Simulation summary

Task: estimate the rev-vdW-DF2 result for Ni(dmap)2 adsorbed on Al/Ni-terminated NiAl(110) precovered with 4.9 C2H5 per nm² (1.64 nm² cell, dmap: 1-dimethylamino-2-propoxide).
Answer: maximum C-C bond length within the adsorbate 1.53 Å, length of the Ni–O bond in the adsorbed state 1.83 Å, length of the C–O bond in the adsorbed state 1.41 Å, length of the Ni–N bond in the adsorbed state 1.94 Å and maximum C–N bond distance in the adsorbate 1.50 Å

Q: What does rev-vdW-DF2 give for Al(dmap)(CH3)2 adsorbed on Al/Cu-terminated η2-CuAl(001) (axes b < c < a) (dmap: 1-dimethylamino-2-propoxide)?
A: The maximum C-C bond length within the adsorbate is 1.54 Å, the length of the Al–O bond in the adsorbed state is 1.89 Å, the length of the C–O bond in the adsorbed state is 1.46 Å and the maximum C–N bond distance in the adsorbate is 1.50 Å.

Task: estimate the rev-vdW-DF2 result for Rh(hfac)(CO)2 adsorbed on Rh(211) precovered with 11.2 B per nm² (1.78 nm² cell, hfac: hexafluoroacetylacetonate).
Answer: maximum C-C bond length within the adsorbate 1.54 Å and maximum C–F bond distance in the adsorbate 1.37 Å

Task: estimate the rev-vdW-DF2 result for Co(iPr-dad)2 adsorbed on Si-terminated CoSi2(111) precovered with 0.7 iPr-dad per nm² (1.49 nm² cell, iPr-dad: 1,4-diisopropyl-1,4-diazabutadiene).
Answer: maximum C-C bond length within the adsorbate 1.53 Å, maximum Co–N bond distance in the adsorbate 1.90 Å and maximum C–N bond distance in the adsorbate 1.47 Å

Q: What does rev-vdW-DF2 give for Co(Me-amd)2 adsorbed on Co/Si-terminated CoSi(100) precovered with 2.6 N(CH3)2 per nm² (1.56 nm² cell, Me-amd: N,N'-dimethylacetamidinate)?
A: The maximum C-C bond length within the adsorbate is 1.52 Å.